gallium mononitride (P63mc), ordered alloy formed by replacing 1 out of every 8 Ga atoms with Ge, wurtzite, charge-neutral Ga7GeN8 supercell, space group P3m1, uniaxial tension along [0001], other stress components relaxed | r2SCAN meta-GGA (remark: run without spin, though a magnetic state lies lower at the highest stress) | stored elastic energy at 1% elongation 1.0 meV per atom | stored elastic energy at 2.5% elongation 6.3 meV per atom | stored elastic energy at 5% elongation 25.0 meV per atom | stored elastic energy at 7.5% elongation 54.7 meV per atom | stored elastic energy at 10% elongation 93.5 meV per atom | stored elastic energy at 11.2% elongation 115.4 meV per atom
clean NiSi(010) surface (indexed in Pnma with b as the shortest axis), C atom (bonded to 2 H and O, and to Si of the surface) of intact adsorbed HCHO, at a coverage of 0.89/nm² | PBEsol ΔSCF on r²SCAN+rVV10 geometries (remark: not checked against measurements; the thin slab distorts; the surface is metastable, as it has a lower form) | vacuum-referenced C 1s BE shift (adsorbate-free substrate's work function added) from the gas-phase HCHO value for C with bonds to 2 H and O -4.74 eV
TiSi2 (Cmcm), Pt migration by the vacancy mechanism, on Si's site, paired with a vacancy of Si, axes a < c < b | RPBE on r²SCAN geometries (remark: the same calculation in r2SCAN missed its lab check) | extrinsic diffusion activation energy (fixed vacancy concentration) 1.46 eV
O(2×2)/Ru(0001) surface with hcp-site O at 1/4 ML coverage, surface Ru atom (bonded to O and 9 Ru, and to Br of the adsorbate; 1.1 Å below the adsorbate-free surface's top heavy atom; one of 3 alike) beside reacted TiBr4 (split into Br3Ti (on O and Ru) and Br (on Ru)), at a coverage of 0.99/nm² | r²SCAN ΔSCF on r²SCAN+rVV10 geometries (remark: its lab check passed, but had no case like this; other products may be lower) | BE(Ru 3d5/2) relative to the Fermi edge with single-line experimental calibration 280.19 eV | binding energy offset of the ruthenium 3d5/2 photoemission peak from the substrate's own peak 0.19 eV | Ru 3d5/2 CLS in the initial-state approximation, relative to the substrate peak 0.24 eV | Ru 3d5/2 final-state shift vs. the substrate line -0.05 eV